HSE06 run on monoclinic Sn3Ge3S3TeSe2 (No. 8) (remark: doubtful: it includes the strain energy of another functional's geometry) finished: enthalpy of mixing ΔH_mix from the R3m end members SnGeSTe and SnGeSSe = 0.696 meV/atom